DFT results

Formula; Space group; System; Theory; Result
chi-WCo3; -; ε_[0001] = -3%, uniaxial; LDA+SOC; "density of states within about 0.2 eV of the Fermi level 0.971 states/eV per atom; largest spin moment on one atom 0.102 μB; largest orbital moment on one atom, in size 0.004 μB"
cubic rubidium zinc fluoride; -; -; r2SCAN; "mean lattice thermal conductivity at 300 K 3.660 W/(m K); mean lattice thermal conductivity at 300 K with a single isotope of each element 3.686 W/(m K)"
Ga4GeP2Se; I-42m; -; HSE06; formation energy -0.42 eV/atom
Rb2AcYSe4; P2/m; -; TPSSh; theoretical band gap 2.87 eV